Computed values

formula  system  functional  remark  result
a shorted capacitor of polar (Pca21) Hf0.5Zr0.5O2 (111) between N-ended VN(111) electrodes  6 cation planes thick, ordered alloy, rock-salt VN strained to fit the film, abrupt single-domain model, polarization counted from cubic fluorite  PBEsol with a finer k-mesh on r2SCAN+rVV10 geometries  the same calculation in r2SCAN+rVV10 missed its lab check; the electrode is strained by up to 6.9%; an electrode reconstructed; includes any change in the interface's bonding  change in the electron barrier on polarization switching (pointing away from the electrode minus toward it) 0.11 eV
amorphous HfO2 with 6.7 OH per nm²  inhibitor layer of (tert-butyl)(dimethylamino)dimethylsilane (bound by SiMe2(tBu)(NMe2) + H* → SiC6H15* + C2H7N), 1.19 nm² cell, 0.8 molecules per nm²  r2SCAN+rVV10  one patch of a glass that a learned potential made; this layer may not form  fraction of the surface covered by the molecules' van der Waals spheres 0.33; diameter of the widest opening 8.2 Å; mean height of the molecules' top atoms above the surface 4.9 Å
the reaction SiCl2F* → SiCl2* + F* on Ni-terminated δ-Ni2Si(100) (axes b < a < c)  -  r2SCAN+rVV10//rev-vdW-DF2  the same calculation in rev-vdW-DF2 missed its lab check  activation barrier from the adsorbed reactant 1.12 eV
a-Al₂O₃ (7.2 OH/nm²)  reaction SiH3Cl → SiH3* + Cl*, 1.11 nm² cell  optB88-vdW//r2SCAN+rVV10  r2SCAN+rVV10 missed its lab check on barriers; a lower path may exist; one patch of a glass that a learned potential made; the slab has a lower form  transition-state energy (relative to the separated reactants) 0.21 eV
gaseous WCl(OH)  name: chloro(hydroxo)tungsten  ωB97X-D3(BJ)  a ground state's spin is unsure  W-Cl distance 2.232 Å; W-O distance 1.817 Å; Cl-W-O angle 179 degrees
Ca-doped Sr₃Ti₂O₇ (Ruddlesden-Popper phase, 2 Sr replaced per 2 formula units)  lowest arrangement found, stress-free, space group Cc, the ideal Ruddlesden-Popper cell's axes a ≤ b  r2SCAN+rVV10  not checked against measurements; includes local shifts around the defects  mean polar displacement of Ti along a 0.033 Å; mean polar displacement of Ti along b 0.033 Å; mean polar displacement of Ti along c 0.009 Å
rocksalt (RS) GaN supercell with substitutional doping of 2.08 Mg per 100 cations and 2.08 O per 100 anions  stress-free, one quasi-random Ga47MgN47O cell  r2SCAN+rVV10  not checked against measurements  lattice constant a 4.211 Å
In-Ga-O in the amorphous phase (In:Ga at. ratio 1:1)  Ga atom (bonded to 5 O at 1.84 to 2.06 Å), defect-free, quenched sample 2  r²SCAN  such values missed their lab check; a learned potential made the glass  quadrupole coupling C_Q of ⁷¹Ga 24.3 MHz; field-gradient asymmetry η 0.08
4H hexagonal SmScO3  stress-free  GGA-PBEsol  not checked against measurements; the 4H hexagonal cell's phonons weren't tested  energy relative to the perovskite phase 555.8 meV per formula unit
interstitial N in a stack of amorphous Al₂O₃ between TaN(001) electrodes with 4.8 extra O per nm²  in the electrode's outer plane at interface 1, 8.0×10¹³ per cm²  LAK  one site in one model  Bader charge of the N atom -1.53 e
monolayer PtSe₂ on monolayer HfSe₂ in antiparallel AbC BaC stacking  sites lettered from the bottom, anions in capitals, strained to a common lattice  optB86b-vdW  not checked against measurements; sensitive to the choice of valence shells  energy relative to AbC AcB stacking 16.27 meV per unit cell; interlayer spacing between the facing atomic planes 3.066 Å
gas-phase reaction Fe(CO)4(N2) → Fe(CO)3(N2) + CO  -  a collision-limit estimate on PBE0-D3(BJ)  not checked against measurements; a ground state's spin is unsure  log10 of an upper bound on the high-pressure rate constant in s⁻¹ (200 °C) 6.1; log10 of an upper bound on the high-pressure rate constant in s⁻¹ (300 °C) 8.5; log10 of an upper bound on the high-pressure rate constant in s⁻¹ (400 °C) 10.1